DFT results

compound	functional	remark	result
tetragonal MoSi2 (001)/orthorhombic Ag3AsS4 (010) junction	r2SCAN+rVV10	this method failed a lab check: work of separation	work of separation 1.42 J/m²
Pm-3m KMgF3(100) on I-42d MgGeP2(001)	r2SCAN+rVV10 with HSE06 band edges	-	valence offset (film less substrate) -5.14 eV; conduction offset (film less substrate) 2.57 eV